Computed values

dicobalt hexacarbonyl tert-butylacetylene adsorbed on clean Pt(111), molecular adsorption, coverage 0.94 nm⁻² | r2SCAN+rVV10 (remark: this method missed its lab check; the program warned about an electronic state; partly dissociated, with a bond stretched by over 18%; at best metastable, as a reacted form is lower in r2SCAN+rVV10) | adsorption energy (negative if bound) -5.72 eV
non-crystalline In-Ga oxide of metal composition In:Ga = 1:5, O atom (neighbours Ga at 1.85 Å (which has 4 O), Ga at 1.92 Å (5 O), Ga at 1.98 Å (5 O)), pristine, quenched model 1, 1 eV broadening, energies calibrated against the measured ZnO peak | r2SCAN with a full core hole (remark: not checked against measurements; a learned potential made the glass) | peak cross-section of the O K-edge absorption (1st of 3 peaks) 1.17 Mb | peak cross-section of the O K-edge absorption (2nd of 3 peaks) 0.81 Mb | peak cross-section of the O K-edge absorption (3rd of 3 peaks) 0.64 Mb
SiHCl₃(ads) → SiHCl₂(ads) + Cl(ads) on MoSi₂(112) (tetragonal, Si termination, Mo precoverage 19.4 nm⁻²), A = 1.24 nm² | harmonic transition-state theory on optB88-vdW//rev-vdW-DF2 (remark: the same calculation in rev-vdW-DF2 missed its lab check on clean surfaces' barriers; no saddle was found on the path; further bonds break past the saddle) | log10 of the reaction probability per collision from the gas (300 °C) 0.0
bare anatase TiO2(001), etch step CF4(g) → CF3 (on 1 O and 1 Ti) + F (on 1 Ti), with the surface's Ti-O parted (CF4 breaking its C-F bond), 1.28 nm² cell | RPBE//r2SCAN+rVV10 (remark: not checked against measurements; a higher saddle may lie on the way; the saddle covers only a later part of the step; the surface is metastable, as it has a lower form) | activation barrier (from the adsorbed state) 1.62 eV | transition-state energy (relative to the separated reactants) 1.89 eV | overall barrier (largest rise from any state to a later one) 1.89 eV
wurtzite aluminum nitride, Hf replacing Al next to Ge replacing Al, ground-state structure at each charge state q | r²SCAN (remark: not checked against measurements) | relaxation volume (charge -2, Fermi level at the valence band top) 17.8 Å³ | relaxation volume (charge -2, Fermi level at the conduction band bottom) 4.3 Å³ | slope of the formation energy with tensile biaxial strain in the (001) plane (charge -2, Fermi level at the valence band top) -511 meV/% | slope of the formation energy with tensile strain under uniaxial stress along [100] (charge -2, Fermi level at the valence band top, minimum over orientations) -188 meV/% | slope of the formation energy with tensile strain under uniaxial stress along [100] (charge -2, Fermi level at the valence band top, maximum over orientations) -170 meV/%
dried amorphous SiO2, with strained, exposed Si and 1.4 free OH per nm², reaction O-H* + Si2Cl6 → O-Si(SiCl3)Cl2* + HCl (first ligand exchange; SiCl3 = trichlorosilyl), 1.45 nm² cell | HSE06-D3(BJ)//r2SCAN+rVV10 (remark: r2SCAN+rVV10 missed its lab check on barriers; includes a rearrangement after desorption; may bind too strongly, as part of the slab is held; one patch of a glass that a learned potential made) | overall barrier (largest rise from any state to a later one, desorption included) 0.98 eV
clean (10-10) face of GaN in which one magnesium atom occupies the nearest like surface site sharing no bond with the reaction site, reaction Ga(CH3)3(g) → Ga(CH3)2* + CH3* (dissociative adsorption; Ga(CH3)2 goes to the N atom and CH3 to the Ga atom) at two bonded surface atoms (bare Ga and bare N), surface supercell of 1.32 nm² | transition-state theory on r2SCAN+rVV10 (remark: this method missed its lab check on barriers; a lower path may exist) | log10 of the rate constant of crossing the barrier in s⁻¹ (from the adsorbed state, 700 °C) 12.4 | log10 of the rate constant of crossing the barrier in s⁻¹ (from the adsorbed state, 900 °C) 12.4 | log10 of the rate constant of crossing the barrier in s⁻¹ (from the adsorbed state, 1100 °C) 12.5
wurtzite gallium nitride, N-site vacancy next to S replacing N, q = +1, S = 1/2, approximately C1 symmetry | PBEsol on HSE06 geometries | net spin on all the Ga atoms 0.61 electrons | net spin on all the N atoms 0.39 electrons | net spin on all the S atoms 0.00 electrons